## 4H-SiC [P63mc], Be on Si's site next to S on C's site, 4H polytype, charge +1, spin 1/2, on the hexagonal site of Si and the quasi-cubic site of C, about C1 symmetry, nucleus: C with 3 Si at 1.87 Å and 1 Be at 2.08 Å, with the most spin
r2SCAN on HSE06 geometries results
remark: in a test radical the isotropic part was over 25% off the all-electron value
isotropic ¹³C hyperfine coupling constant: 63.4 MHz
axial component b of the carbon-13 hyperfine tensor (A∥ = a + 2b): 38.3 MHz